[RPBE] diffusion of the Al vacancy along the Σ11 (113)[1-10] symmetric tilt grain boundary in L12 Al3Sc (remark: not checked against measurements): segregation energy from the same defect in bulk Al3Sc (negative if bound) = 0.05 eV